HSE12 run on Ga2TeSe (space group C2/m), sheet, 2 layers finished: ionization potential (IP) = 5.8 eV
HSE06@PBE run on ordered In0.5Ga0.5Se (space group P3m1), two-dimensional (2D) nanosheet, 3 monolayers (remark: doubtful) finished: ionization potential (IP) = 5.7 eV
SG4 run on RbLiWO4 (space group I-4), (100) surface, 8.6 Å film finished: ionization potential (IP) = 6.7 eV
HSEsol run on CuGaOS (space group P21/c), (001) surface, 5.9 Å film finished: ionization potential (IP) = 6.7 eV